{"compound": "As2 Ca1 Ga2 O7", "space_group": "R32", "method": "r2SCAN", "nearest neighbours (Ga–O) [Å]": 1.77, "nearest neighbours (As–O) [Å]": 1.79, "nearest neighbours (Ca–O) [Å]": 2.43}
{"compound": "Co1 O8 P2 Sr1", "space_group": "C2/m", "method": "r2SCAN+U", "nearest neighbours (P–O) [Å]": 1.51, "nearest neighbours (Co–O) [Å]": 1.81, "nearest neighbours (Sr–O) [Å]": 2.58}
{"compound": "Ba2BiFeS5", "space_group": "Pnma", "method": "r2SCAN+rVV10", "nearest neighbours (Fe–S) [Å]": 2.20, "nearest neighbours (Bi–S) [Å]": 2.55, "nearest neighbours (Ba–S) [Å]": 3.24}
{"compound": "BaP3", "space_group": "P21/c", "method": "r2SCAN+rVV10", "nearest neighbours (P–P) [Å]": 2.18, "nearest neighbours (Ba–P) [Å]": 3.26}